Calculations on ScCuAl (Imma) with r2SCAN yield an interband ε2 (0.5 eV) of 89, an interband ε2 (0.75 eV) of 48, an interband ε2 (1 eV) of 32, an interband ε2 (1.25 eV) of 26, an interband ε2 (1.5 eV) of 21 and an interband ε2 (2 eV) of 12.
Calculations on Sr2Au2Pb (Cmmm) with r2SCAN yield an interband ε2 (0.5 eV) of 40, an interband ε2 (0.75 eV) of 15, an interband ε2 (1 eV) of 15, an interband ε2 (1.25 eV) of 14, an interband ε2 (1.5 eV) of 11 and an interband ε2 (2 eV) of 10.
With r2SCAN, we obtain for Ca2CuGa7 (P4mm) an interband ε2 (0.5 eV) of 29, an interband ε2 (0.75 eV) of 31, an interband ε2 (1 eV) of 20, an interband ε2 (1.25 eV) of 16, an interband ε2 (1.5 eV) of 24 and an interband ε2 (2 eV) of 32.
With r2SCAN, we obtain for V3Co3Ga2 (Pn-3m) an interband ε2 (0.5 eV) of 78, an interband ε2 (0.75 eV) of 42, an interband ε2 (1 eV) of 25, an interband ε2 (1.25 eV) of 17, an interband ε2 (1.5 eV) of 19 and an interband ε2 (2 eV) of 45.